[ωB97M-V/SMD//B3LYP-D4] aqueous H2O2 oxidation, with HCl participating, of the Si–Ge bond in a cluster mimicking SiGe (SiH(OH)2-GeH3), 3 additional explicit water molecules, 1 M preassociated etchant, stepwise oxidation (remark: this method missed its lab check): electronic energy of the product complex relative to the separated reactants = -534.2 kJ/mol
[DD-PBE0 on HSE06 geometries] m-HfO2, Sc_Hf–F_O center, defect charge -1, S = 1/2, O position (3 × Hf, d_avg = 2.08 Å), ~C1 point symmetry: net spin on all the F atoms = 0.01 electrons, net spin on all the Hf atoms = 0.63 electrons, net spin on all the O atoms = 0.36 electrons, net spin on all the Sc atoms = 0.00 electrons
[DFT-r2SCAN] interstitial Mg in amorphous HfO2, net charge +2, mean of per-cell minimum-energy sites (remark: a learned potential made the glass): Bader charge of Mg = 1.75 e, net spin moment = 0.0 μB
[harmonic transition-state theory on rev-vdW-DF2] the reaction Si2H6* → SiH3SiH2* + H* on Si-terminated PtSi(011) (axes b < a < c) precovered with 5.1 F per nm², 1.58 nm² cell (remark: this method missed its lab check on clean surfaces' barriers; any barrier to entering the layer is left out): log10 of the reaction probability per collision from the gas (300 °C, if the layer doesn't block it) = -3.4
[optB86b-vdW] ZnBr2 (CdI2 type) on PtSe2 as a parallel bilayer in the laterally shifted AbC BcA stacking, stacking written from the bottom layer up, anion sites capitalized, lattice mismatch fully accommodated by strain (remark: not checked against measurements; sensitive to the choice of valence shells): energy relative to AbC AbC stacking = -0.98 meV per unit cell, interlayer spacing between the facing atomic planes = 3.165 Å
[transition-state theory on PBEsol with r2SCAN+rVV10's prefactor] isolated W adatom at the B-type step (triangular microfacet) on Os(0001) (remark: the same calculation in r2SCAN+rVV10 missed its lab check on barriers): rate per path of hopping along the step's foot (25 °C) = 4.4e-07 s⁻¹, rate per path of hopping along the step's foot (100 °C) = 0.0024 s⁻¹, rate per path of hopping along the step's foot (250 °C) = 44 s⁻¹, rate per path of hopping along the step's foot (400 °C) = 10000 s⁻¹
[DFT-HSE06] •C≡Si3 center with O added close to the SiO2/4H-SiC{0001} interface, 4H-SiC(000-1) C-face/SiO2, interface no. 2, 1.0 Å on the semiconductor side (remark: one site in one model): net spin moment (charge state +1) = 2 μB, length of the O atom's shortest bond, to C (charge state +1) = 1.249 Å, intrinsic atomic orbital (IAO) charge of the O atom (charge state +1) = -0.22 e, largest Hirshfeld spin of one atom, on O (charge state +1) = 0.75 μB
[RPBE] bcc Fe (space group Im-3m), point defect Re_Fe (remark: this method missed its lab check): change in formation energy at a hydrostatic volume change of -1.5% = 96 meV, change in formation energy at a hydrostatic volume change of +1.5% = -89 meV, change in formation energy at -2% biaxial strain in the (110) plane = 177 meV, change in formation energy at +2% biaxial strain in the (110) plane = -96 meV, change in formation energy at -1% strain under uniaxial stress along [100] = 20 meV, change in formation energy at +1% strain under uniaxial stress along [100] = -17 meV
[r2SCAN+rVV10] Sc+W co-substituted ZrO2 with the tetragonal P42/nmc structure (cation-site fractions: 12.5% Sc, 6.25% W), stress-free, Zr26Sc4W2O64 SQS supercell, one configuration: effective coordination number of Sc = 6.3, mean bond length of Sc = 2.157 Å, effective coordination number of Zr = 6.6, mean bond length of Zr = 2.150 Å, effective coordination number of W = 5.0, mean bond length of W = 1.875 Å
[DD-PBE0 on HSE06 geometries] monoclinic ZrO2, V_O–La_Zr center, charge -2, spin 1/2, on the O site with 3 Zr at a mean 2.09 Å, about C1 symmetry, nucleus: Zr with 7 O at 2.11 to 2.26 Å, 3.27 Å from the atom with the most spin: net spin on the atom (in its Voronoi cell) = 0.150 electrons
[DFT-r2SCAN] zinc-blende GaP (space group F-43m), Cr on Ga's site, charge -1, 4 unpaired electrons (remark: rough, as its electronic state depends on the k-points): on-site force constant of Cr (softest direction) = 9.3 eV/Å², on-site force constant of Cr (intermediate direction) = 10.3 eV/Å², on-site force constant of Cr (stiffest direction) = 10.4 eV/Å²
[DFT-r2SCAN] amorphous 2:3:1 indium-gallium-zinc oxide, O atom (bonded to 2 In and 1 Ga; 2.21 Å from the defect) at interstitial H (charge +1; as a hydroxyl; nearest metals Ga at 2.5 Å, In at 2.6 Å, In at 2.8 Å, In at 2.8 Å and In at 3.1 Å) (remark: not checked against measurements; a learned potential made the glass; without the cell's charged background, about 0.2 eV higher per unit of positive charge; with the core hole its sign may differ): initial-state O 1s binding-energy shift (relative to its element's mean in the defect-free film) = -0.04 eV, initial-state O 1s binding-energy shift (relative to the same atom without the defect) = 0.02 eV
[r2SCAN on r2SCAN+rVV10 geometries] HfS2 in space group P-3m1 doped to 6.2×10²⁰ cm⁻³ with Cl on the S sublattice (2.08% of sites), bulk layered host at its undoped r2SCAN+rVV10 lattice constants, regularly spaced neutral dopants, without spin-orbit effects (remark: not checked against measurements): Fermi level above the conduction band edge (undoped host with as many electrons in rigid bands) = 0.112 eV, density of states at the Fermi level (undoped host with as many electrons in rigid bands) = 9.8e+21 per eV per cm³
[rev-vdW-DF2] BHF2* → BHF* + F* on Ir(100) (remark: this method missed its lab check; the path may rise further; only an estimate, as no saddle converged; a reactant or product has no intact minimum; further bonds break past the saddle): energy of the transition state relative to the gas-phase reactant = -0.17 eV
[DFT-HSE06] sapphire (Al2O3), point defect Be_Al, charge +1, spin 1, about C1 symmetry, nucleus: Al with 6 O at 1.82 to 1.98 Å, 1.89 Å from the atom with the most spin: quadrupole coupling eQVzz/h of ²⁷Al = -2.75 MHz, field-gradient asymmetry η = 0.15, net spin on the atom (in its Voronoi cell) = -0.008 electrons, net s spin on the atom (in its PAW sphere) = -0.003 electrons, net p spin on the atom (in its PAW sphere) = -0.005 electrons, net d spin on the atom (in its PAW sphere) = -0.001 electrons
[rev-vdW-DF2] adsorbed cyclo-CCCCHCHCH on the (100) surface of rhodium: net Bader charge on the adsorbate = -0.45 e, work function change on adsorption (one adsorbate per 1.16 nm²) = -0.49 eV, highest harmonic wavenumber of the adsorbate = 3092 cm-1